amorphous SiO2 with 4.1 F per nm², etch step (*O)2SiF2 + H(g) → (*O)SiF2• + *OH (H• breaking the Si-O back bond, from the O side), at a site with one Si that starts bonded to F at 1.56, F at 1.58, O at 1.60 and O at 1.61 Å, whose 1.61 Å bond breaks, 1.45 nm² cell by r2SCAN+rVV10 (remark: not checked against measurements; one patch of a glass that a learned potential made; one site of one small amorphous model; other bonds change too; the surface is metastable, as it has a lower form) → reaction energy (from the separated reactants to the product) 0.51 eV
Rh(111) (clean surface), I atom (in I3Ti; bonded to Ti, and to Rh of the surface) of reacted TiI4 (split into I3Ti (on Rh) and I (on Rh)), at a coverage of 1.01/nm² by RPBE ΔSCF on r2SCAN+rVV10 geometries (remark: its lab check passed, but had no case like this; other products may be lower) → core-level I 3d5/2 binding energy (from the Fermi level, calibrated to one measured line) 619.54 eV
RhSi (space group Pnma, orthorhombic), Be_{i} diffusion, c > a > b by optB86b-vdW on r2SCAN geometries (remark: not checked against measurements) → migration barrier (within the (100) plane) 1.64 eV, migration barrier (in all three dimensions) 1.74 eV, solution energy at the highest saddle (against bulk Be) 1.92 eV
first transition state in the aqueous cleavage of the Si-Si bond of Si(OH)3-Si(GeH3)3 (a cluster model of SiGe) by water, 3 further explicit waters, in pure water, direct path with no adduct; at this point: Si-O forms, Si-Si breaks and H transfer by B3LYP-D4/C-PCM → Si-Si distance (bond to the leaving group) 2.890 Å, magnitude of the imaginary frequency 360 cm-1, Si-O distance (forming bond) 1.754 Å, angle between the forming bond and the bond to the leaving group 179 degrees
gas-phase abstraction Pt(MeCp)(CH3)3 + O → Pt(MeCp)(CH2)(CH3)2 + OH by PBE0-D3(BJ)//ωB97X-D3(BJ) (remark: the same calculation in ωB97M-V missed its lab check on activation energies; the saddle lies below the separated products) → activation enthalpy at 298 K (from separated reactants, triplet path) -23.2 kJ/mol
zeta-Nb2O5, vanadium-for-Nb substitution, optimal growth conditions for doping, V at -3.88 eV and Nb at -5.06 eV on a chemical-potential scale where the pure elements are 0 by r2SCAN with HSE06 band edges (remark: not checked against measurements) → formation energy with Fermi level at valence band top (charge 0) 0.62 eV, formation energy with Fermi level at valence band top (charge -1) 3.53 eV, formation energy with Fermi level at valence band top (charge -2) 7.00 eV, formation energy with Fermi level at valence band top (charge -3) 10.86 eV, formation energy with Fermi level in mid gap 0.62 eV
zinc-blende GeSi (space group F-43m, cubic), Zn-for-Si substitution (ZnSi), an ordered alloy, charge 0, spin 1, about C3v symmetry, nucleus: Ge with 4 Si at 2.40 to 2.41 Å, 3.91 Å from the atom with the most spin, mean of 6 alike by PBEsol on HSE06 geometries (remark: probably depends on the cell's size) → net spin on the atom (in its Voronoi cell) 0.024 electrons
Co(0001) (clean surface), Si atom (in SiH; bonded to H, and to 3 Co of the surface) of the adsorbed product of the step SiH3* → SiH2* + H* (earlier: SiH4 dissociates at its bond to H), at a coverage of 1.19/nm² by r2SCAN+rVV10 (remark: the product may have lower forms) → bond length Si-H 1.49 Å, shortest bond length Si-Co (to the surface) 2.20 Å, longest bond length Si-Co (to the surface) 2.25 Å, height above the adsorbate-free surface's top heavy atom 1.8 Å
hydroxylated m-HfO2 (-111) with 2.3/nm² terminal OH and 2.3/nm² bridging OH, subsequently modified by replacing OH with Cl (0.8/nm²), recoil ejection of Hf from the surface, outward normal recoil of Hf (6 Hf-O, 1 Hf-Cl surface bonds, depth 1.91 Å below the top atom), cell area 1.31 nm², 0 K by r2SCAN molecular dynamics (remark: not checked against measurements) → outward kinetic energy left to the HfClO(OH) once it has escaped (estimated after a recoil of 23.75 eV) 1.69 eV, outward kinetic energy left to the HfClO(OH) once it has escaped (estimated after a recoil of 35.21 eV) 12.19 eV
AsGa, N-Ga pair (NAs–GaAs), charge 0, spin 1, about Cs symmetry, nucleus: Ga with 3 As at 2.46 to 2.47 Å and 1 Ga at 2.48 Å, 2.48 Å from the atom with the most spin by hybrid DFT (HSE06) (remark: the ground state is unsure) → net spin on the atom (in its Voronoi cell) 0.082 electrons, net s spin on the atom (in its PAW sphere) 0.012 electrons, net p spin on the atom (in its PAW sphere) 0.048 electrons, net d spin on the atom (in its PAW sphere) 0.012 electrons
rhombohedral BaTiO3 (space group R3m), Er on Ti's site by DD-RSH-CAM (remark: this method missed its lab check) → highest stable charge 1 e, lowest stable charge -1 e
Ir(C2H4)2Cp adsorbed on Ir(211) precovered with 7.7 CO per nm², slab cell with a surface area of 1.82 nm² by RPBE//rev-vdW-DF2 (remark: the same calculation in rev-vdW-DF2 missed its lab check on clean surfaces) → formation energy (against Ir(C2H4)2Cp(g)) 1.96 eV
beta-Ga2O3 (space group C2/m, monoclinic), K-for-Ga substitution (KGa), Wyckoff position 4i, 6-fold coordinated by O, average bond length 2.00 Å by hybrid DFT (HSE06) (remark: the host's gap may be too narrow) → transition level above valence band (0/-1) 1.34 eV, transition level below conduction band (0/-1) 2.86 eV
first transition state in the aqueous cleavage of the Y-O bond of Y(OH)2(H2O)-OSi(OH)3 (a cluster model of a silicate of Y) by HF, 3 further explicit waters, etchant at 1 mol/L, a path on which the metal first binds the new group; at this point: Y-F forms by ωB97M-V/SMD//B3LYP-D4 → Y-O Wiberg bond order (bond to the leaving group) 0.60, Y-F Wiberg bond order (forming bond) 0.12
Pt(111) (clean surface), surface Pt atom (bonded to H and 9 Pt; level with the adsorbate-free surface's top heavy atom; one of 2 alike) beside reacted SiH(NMe2)3 (split into C6H18N3Si (on Pt) and H (on Pt)), at a coverage of 0.94/nm² by r2SCAN on r2SCAN+rVV10 geometries (remark: other products may be lower) → Bader charge of Pt (ground state) -0.05 e, Bader charge of Pt (with the core hole, counting its charge) 0.02 e
gas-phase oxidative addition CuCp + SiH4 → CuH(SiH3)Cp by transition-state theory with Eckart tunneling on PBE0-D3(BJ)//ωB97X-D3(BJ) (remark: the same calculation in ωB97M-V missed its lab check on rates; part of the path wasn't followed, so the barrier may be higher; needs a change of spin, so may be far slower; may be far slower at low pressure; a path in another spin may be far faster) → log10 of the rate constant in cm³ molecule⁻¹ s⁻¹ (100 °C, triplet path, high-pressure limit) -33.6, log10 of the rate constant in cm³ molecule⁻¹ s⁻¹ (200 °C, triplet path, high-pressure limit) -28.9, log10 of the rate constant in cm³ molecule⁻¹ s⁻¹ (300 °C, triplet path, high-pressure limit) -25.7, log10 of the rate constant in cm³ molecule⁻¹ s⁻¹ (400 °C, triplet path, high-pressure limit) -23.5
ferroelectric LiTaO3 (space group R3c), Pb on Li's site, in the growth that favours it most, with chemical potentials relative to the elements of 0 eV for Pb and -2.27 eV for Li by r2SCAN with HSE06 band edges (remark: not checked against measurements) → formation energy with Fermi level at valence band top (charge +3) -6.45 eV, formation energy with Fermi level at valence band top (charge +2) -3.74 eV, formation energy with Fermi level at valence band top (charge +1) -1.47 eV, formation energy with Fermi level in mid gap 1.25 eV
aqueous-phase oxidation of the germanium–silicon bond in Ge(SiH3)(OH)2-SiH3 (a model cluster for SiGe) using H2O2 as the oxidant along with NH3, 3 extra explicit H2O, preassociated etchant at 1 mol/L, multistep oxidation by ωB97M-V/SMD//B3LYP-D4 (remark: this method missed its lab check) → electronic energy of the third transition state relative to the separated reactants (Ge-O forms, O-O breaks and H transfer) -23.9 kJ/mol
Si, Cr-Au pair (Cr_{i}–Au_{Si}), most stable geometry for each charge state by DD-r2SCAN → relaxation volume (charge 0) 9.5 Å³, slope of the formation energy with tensile biaxial strain in the (001) plane (charge 0) -74 meV/%, slope of the formation energy with tensile strain under uniaxial stress along [110] (charge 0, minimum over orientations) -69 meV/%, slope of the formation energy with tensile strain under uniaxial stress along [110] (charge 0, maximum over orientations) -1 meV/%
the product complex of the gas-phase ligand exchange Mo(CH3)3Cl2 + Al(CH3)3 → Mo(CH3)4Cl + Al(CH3)2Cl, doublet by PW6B95-D3(BJ)//ωB97X-D3(BJ) (remark: not checked against measurements) → enthalpy at 298 K relative to the separated reactants -97.8 kJ/mol
cubic Y2O3 (space group Ia-3), In on Y's site next to a vacancy of Y, in the lowest form on its migration path by hybrid DFT (HSE06) (remark: a rival form or path lies close; not checked against measurements) → lowest principal value of the elastic dipole (positive if it expands the crystal) (charge -3, Fermi level at the valence band top) 5.2 eV, middle principal value of the elastic dipole (positive if it expands the crystal) (charge -3, Fermi level at the valence band top) 6.8 eV, highest principal value of the elastic dipole (positive if it expands the crystal) (charge -3, Fermi level at the valence band top) 16.0 eV
V_Si(H)_3 complex in the near-interface region of Si2N2O on Si(001), located in Si, interface 1 at a distance of 3.5 Å by DFT (r2SCAN) (remark: one site in one model; a broken-symmetry spin state; includes a wider rearrangement of the stack; not checked against measurements) → binding energy (positive if bound) relative to 3 free H atoms (charge 0 before and after) 10.15 eV
free-standing (110) slab of zinc blende (F-43m) GaN, 10 cation layers thick, Miller indices referred to a 4.5 × 4.5 × 4.5 Å cell, 2×2 surface cell, 3 HF adsorbed per 57 Å² cell on each surface by r2SCAN+rVV10 (remark: the same calculation in HSE06 missed its lab check; sensitive to the arrangement of H; the k-mesh can miss a band edge) → ionisation energy (from the bulk band edge, mean of both faces) 7.45 eV
HfO4Zr (space group Pc, monoclinic), O-Si pair (O_{i}–Si_{Hf}), polar orthorhombic phase, Hf and Zr in alternate (001) planes, charge -1, spin 1/2, about C1 symmetry, nucleus: Zr with 8 O at 2.10 to 2.39 Å, 2.14 Å from the atom with the most spin by DD-PBE0 on HSE06 geometries (remark: this charge is never the stable one) → net spin on the atom (in its Voronoi cell) -0.013 electrons